First-principles data

Compound, Case, Functional, Remark, Activation barrier with respect to the separately adsorbed reactants [eV]
reaction Rh(MeCp)(chd)* + O* → Rh(cyclo[C(CH2)CHCHCHCH])(chd)* + OH* on Rh(111), "chd: 1,3-cyclohexadiene", optB88-vdW//rev-vdW-DF2, the same calculation in rev-vdW-DF2 missed its lab check, 1.16
CH3OH* + F* -> CH3O* + HF* on Mo (110), -, r²SCAN+rVV10//rev-vdW-DF2, the same calculation in rev-vdW-DF2 missed its lab check; a lower minimum lies just before the saddle, 0.49
reaction Al(CH3CH(CH2)CH3)2* + Ti(N(CH3)2)2Cl2* → Al(CH3CH(CH2)CH3)2Cl* + Ti(N(CH3)2)2Cl* on Al-terminated γ-TiAl(110), -, rev-vdW-DF2, this method missed its lab check, 0.56
the reaction Ir(CH2CHCH2)(CO)3* + O* → Ir(CO)3* + CH2CH(CH2)O* on Ir(111), -, rev-vdW-DF2, "this method missed its lab check; a bond is so stretched that an adsorbate may be little more than its pieces; a ligand is bound by another atom than usual; the saddle is only one stage's, and another may be higher; the barrier may be far too high, as the path may not begin at the reactant's lowest pose; DFT didn't follow the whole path", 2.61
reaction Co(tmeda)Cl2* + SiH3* → Co(tmeda)Cl* + SiH3Cl* on Co/Si-terminated CoSi(100), tmeda: tetramethylethylenediamine, r²SCAN+rVV10//rev-vdW-DF2, "the same calculation in rev-vdW-DF2 missed its lab check; the energy of spin polarization is rev-vdW-DF2's; the barrier may be far too high, as the path may not begin at the reactant's lowest pose; the slab's lower magnetic state isn't used", 0.84
the reaction Ru(CH2CHCHCH2)(PhEt)* + O* → Ru(CH2CHCHCH)(PhEt)* + OH* on Ru(10-11), PhEt: ethylbenzene, rev-vdW-DF2, this method missed its lab check, 1.53
the reaction CHCCHO* + O* → CHCCO* + OH* on Cu(111), -, optB88-vdW//rev-vdW-DF2, the same calculation in rev-vdW-DF2 missed its lab check, 1.05
Al(C2H5)3Cl* + CoCl* → Al(C2H5)2Cl* + Co(C2H5)Cl* on CoAl(110) (Al/Co termination), -, optB88-vdW//rev-vdW-DF2, "the same calculation in rev-vdW-DF2 missed its lab check; the program warned about an electronic state; the path may rise further; the barrier may be far too high, as the path may not begin at the reactant's lowest pose; only an estimate, as no saddle converged; further bonds break past the saddle", 1.03
SiH4* + Br* → SiH3* + HBr* on Si-terminated tetragonal MoSi2(112), -, rev-vdW-DF2, this method missed its lab check, 1.33
reaction Pt(CH3)2(cod)* + H* → Pt(CH3)(cod)* + CH4* on Si-terminated PtSi(011) (axes b < a < c), "cod: 1,5-cyclooctadiene", r²SCAN+rVV10//rev-vdW-DF2, the same calculation in rev-vdW-DF2 missed its lab check, 0.99
surface reaction Si2H6(ads) + F(ads) → SiH3SiH2(ads) + HF(ads) on Si-terminated C49 TiSi2(021) (a < c < b setting), -, optB88-vdW//rev-vdW-DF2, "the same calculation in rev-vdW-DF2 missed its lab check; a lower path, on which other bonds change too, may exist", 1.42
the reaction Si2H6* + I* → SiH3SiH2* + HI* on Si-terminated NbSi2(10-12), -, r²SCAN+rVV10//rev-vdW-DF2, "the same calculation in rev-vdW-DF2 missed its lab check; only an estimate, as no saddle converged", 1.47
the reaction Mo(OH)Cl4* + H* → MoCl4* + H2O* on Si-terminated Mo3Si(110), -, optB88-vdW//rev-vdW-DF2, "the same calculation in rev-vdW-DF2 missed its lab check; only an estimate, as no saddle converged; further bonds break past the saddle", 1.25
reaction Al(N(CH3)2)2* + TiCpCl3* → Al(N(CH3)2)2Cl* + TiCpCl2* on Al-terminated Al3Ti(110), -, r²SCAN+rVV10//rev-vdW-DF2, the same calculation in rev-vdW-DF2 missed its lab check; may include the slab's own magnetism, 0.08
CH3C* + O* -> CH2C* + OH* on Co (0001), -, r²SCAN+rVV10//rev-vdW-DF2, the same calculation in rev-vdW-DF2 missed its lab check, 1.17
CH3C(O)CHC(CH2)O* + O* -> CH2C(O)CHC(CH2)O* + OH* on Pt (111), -, rev-vdW-DF2, "this method missed its lab check; the barrier may be too low, as DFT didn't follow the whole path", 0.96
the reaction dmap* + O* → CH3N(CH2)CH2CH(CH3)O* + OH* on Ni(111), dmap: 1-dimethylamino-2-propoxide, optB88-vdW//rev-vdW-DF2, the same calculation in rev-vdW-DF2 missed its lab check, 1.55
elementary step Si2H6(ads) + I(ads) → SiH3SiH2(ads) + HI(ads) on the Si-terminated (10-12) surface of TaSi2, -, optB88-vdW//rev-vdW-DF2, the same calculation in rev-vdW-DF2 missed its lab check; an adsorbate has partly split; the surface itself rearranges; the top lies below the separated reactants or products, 1.28
Al(C2H5)3I* + ScI2* → Al(C2H5)2I* + Sc(C2H5)I2* on Al3Sc(111) (Al/Sc termination), -, r²SCAN+rVV10//rev-vdW-DF2, "the same calculation in rev-vdW-DF2 missed its lab check; the saddle is only one stage's, and another may be higher; DFT didn't follow the whole path", 0.45
adsorbed HI + adsorbed Br → adsorbed HBr + adsorbed I over W(110), -, r²SCAN+rVV10//rev-vdW-DF2, the same calculation in rev-vdW-DF2 missed its lab check, 0.23
reaction MoCl* + H* → Mo* + HCl* on Mo/N-terminated β-Mo2N(001), -, r²SCAN+rVV10//rev-vdW-DF2, the same calculation in rev-vdW-DF2 missed its lab check, 2.91
Langmuir–Hinshelwood step SiI* + H* → HI* + Si* on Si-terminated NiSi2(111), -, RPBE//rev-vdW-DF2, -, 0.90
reaction WOCl4* + SiCl3* → WOCl3* + SiCl4* on the Si-terminated tetragonal WSi2(112) surface, -, r²SCAN+rVV10//rev-vdW-DF2, "the same calculation in rev-vdW-DF2 missed its lab check; a lower path, on which other bonds change too, may exist; the barrier may be far too high, as the path may not begin at the reactant's lowest pose; further bonds break past the saddle", 2.74